Computed values

Compound & Symmetry & System & Method & Work function [eV] \\
\hline
(110)-oriented Pt1 Ta1 surface & #123 & 13.8 Å thick & DFT-LDA & 4.4 \\